Ba3SrBiSb (Pmmm, No. 47) (2/2 superlattice) was studied in optB88-vdW, where its bulk modulus equals 26 GPa.

ordered Cs0.5Rb0.5AuTe (P2/m, No. 10) (2/2 superlattice) was studied in PET-OMat-S (machine-learned potential) (remark: doubtful: it relaxed to a cell whose proportions differ from the given one's by over 8%), where its bulk modulus equals 10 GPa.

Within PET-MAD-S 1.6 (machine-learned potential), ordered Hf0.5Zr0.5TiN (Pm, No. 6) (1/1 superlattice) is found to have a bulk modulus of 178 GPa.

Within MACE-MPA-0 (machine-learned potential), KLaSb (Imm2, No. 44) is found to have a bulk modulus of 32 GPa.

ordered AlSb0.5As0.5 (P-4m2, No. 115) (2/2 superlattice) was studied in LDA, where its bulk modulus equals 64 GPa.

Within PET-OMAD-S (machine-learned potential), V4C2AsP (P-3m1) (2 + 2 superlattice) is found to have a bulk modulus of 212 GPa.

Within MACE-MPA-0 (machine-learned potential), CdMgO2 (P-4m2) is found to have a bulk modulus of 96 GPa.

Cu6GaSn (P-3m1, No. 164) (2/2 superlattice) was studied in SevenNet-0 (machine-learned potential), where its bulk modulus equals 117 GPa.

KGeSb (P6_3mc, No. 186) was studied in r²SCAN, where its bulk modulus equals 29 GPa.

Within PET-OMat-S (machine-learned potential), CoRhNi2Cu2 (Pmm2, No. 25) (1/1 superlattice) is found to have a bulk modulus of 182 GPa.

Within MACE-MPA-0 (machine-learned potential), ordered CdTe0.25S0.25Se0.5 (P3m1, No. 156) (1/1 superlattice) is found to have a bulk modulus of 39 GPa.

ordered ScAl0.5Ga0.5O3 (R3, No. 146) was studied in MACE-MPA-0 (machine-learned potential), where its bulk modulus equals 175 GPa.